Calculated properties

Zr4C3P in P63/mmc, neutral H interstitial, 48-atom cell, from the pure elements by GGA-PBEsol => formation energy 0.51 eV
beryllium zinc tin arsenide (BeZnSn₂As₄) in I4̄, (100) facet, 11.4 Å film by HISS+SOC => ionization potential 5.34 eV
TaCo2Ni, (100) film, about 9 Å thick by HISS => calculated band gap 0.00 eV
intermetallic Ba₃CaMg in Cmcm, point defect Ca_Ba× (4-fold site), 30-atom cell, from the pure elements by SevenNet-0 (machine-learned potential) => formation energy -0.08 eV
LaH2Cl, neutral Cl vacancy in a sheet, 72-atom cell by HSE (remark: doubtful) => ionization potential 4.59 eV
barium strontium arsenide (BaSr₈As₆) in R3̄ by PET-OMAD-S (machine-learned potential) => shear modulus (Hill average) 16.28 GPa, Young's modulus (Hill average) 41.92 GPa, elastic constant C11 66.70 GPa, elastic constant C12 29.20 GPa, elastic constant C13 28.58 GPa, elastic constant C33 28.46 GPa
sodium lithium rhodium chloride (Na₂LiRhCl₆) in R3, point defect V_Na× (site 1 of 2), 30-atom cell, from the pure elements by GGA-PBEsol => formation energy 3.75 eV
ordered Hf₀.₅Zr₀.₅Ir₃ in P4/mmm by r²SCAN => lattice constant a 5.582 Å, lattice constant c 3.952 Å
ordered In₀.₅Ga₀.₁₂₅Al₀.₃₇₅Sb in Cm by rev-vdW-DF2 (remark: doubtful: it includes the strain energy of another functional's geometry) => formation energy -0.10 eV/atom
scandium monoantimonide (ScSb) in P6₃/mmc by mBEEF => density of states within about 0.2 eV of the Fermi level 0.172 states/eV per atom
intermetallic Cr₅Al in Cmmm, (010) facet, 12.1 Å film by SevenNet-l3i5 (machine-learned potential) => surface energy 3.85 J/m2
ordered Hf₀.₂₅Zr₀.₂₅Ti₀.₅NbGe in Amm2 by DFT-LDA => calculated band gap 0.00 eV
alpha-spodumene (LiAlSi₂O₆), (001) facet, 9.8 Å film by GGA-PBEsol => ionization potential 6.32 eV
Pb₃ZnSTe₃ in Amm2 by r²SCAN => shear modulus (Hill average) 14.68 GPa, Young's modulus (Hill average) 38.22 GPa, Poisson's ratio (Hill average) 0.301, longitudinal speed of sound in a polycrystal 2.702 km/s, transverse speed of sound in a polycrystal 1.441 km/s, elastic Debye temperature 150.4 K
intermetallic MnPtNi₂ in I4̄m2 by GGA-PBEsol => density of states within about 0.4 eV of the Fermi level 1.235 states/eV per atom, largest spin moment on one atom 3.085 μB
BaYCuNiO₅ in P4mm, point defect V_Y×, 36-atom cell by HSE => density of states within about 0.4 eV of the Fermi level 0.250 states/eV per atom
Mo₂As₂P in Cm by PET-OMat-S (machine-learned potential) => formation energy -0.34 eV/atom
Ti2RuNiSb2 in I-42d, (110) surface, 8.5 Å film by r2SCAN+rVV10 => calculated band gap 0.22 eV
lanthanum silver silicide (La₂AgSi₂) in C2/m, (010) facet, 6.6 Å film by GGA-PBEsol => density of states within about 0.2 eV of the Fermi level 0.802 states/eV per atom
strontium scandium bismuth sulfide (Sr₂Sc₂Bi₂S) in I4/mmm, (100) facet, 12.2 Å film by DFT-LDA => work function 2.53 eV
intermetallic Rh₅Ni₂ in I4/mmm, point defect V_Ni×, 35-atom cell, Rh-rich by r²SCAN => formation energy 1.69 eV
francium telluride (FrTe) in Pbam by HSE => lattice constant a 6.369 Å, lattice constant b 12.05 Å, lattice constant c 5.094 Å
NaAlP₂Se₆, point defect V_Na× in a sheet, 40-atom cell by GGA-PBEsol => calculated widest gap near the Fermi level 2.185 eV, calculated gap between filled and empty levels 0.000 eV
intermetallic YHfNi₂Al₄ in Amm2, (010) facet, 4.1 Å film by GGA-PBEsol => calculated band gap 0.00 eV
zirconium tungsten vanadium carbide (Zr₂WVC₄), slab model of the (112̄0) surface, about 8 Å thick by GGA-PBEsol => density of states within about 0.2 eV of the Fermi level 0.404 states/eV per atom
ZrSn₂S₂Se₄ in C2/m, two-dimensional crystal, 1 layer by HISS => calculated band gap 1.37 eV
CdHgZn2Te4 in Cm, (010) surface, 6.6 Å film by HSE => calculated smallest direct gap 2.422 eV
CdGePAs in Cc, (010) surface, 16.5 Å film by r²SCAN => surface energy 0.66 J/m2
strontium magnesium palladium silicide (Sr₂MgPd₄Si₃) in P4̄m2, point defect Si_Pd× (site 1 of 3), 40-atom cell by r²SCAN => density of states within about 0.4 eV of the Fermi level 0.447 states/eV per atom
CmCdO2 in P4/mmm by r²SCAN => magnetic moment 1.79 μB/atom
La2NiZnO6 in R-3 by r²SCAN => lattice constant a 5.511 Å, lattice constant c 13.15 Å, density 7.171 g/cm³, mean distance to the nearest neighbour 2.008 Å, shortest distance between two atoms 1.882 Å
ordered W₀.₅Mo₀.₅Pt₂ in P4/mmm, (110) facet, 5.8 Å film by r²SCAN => work function 5.17 eV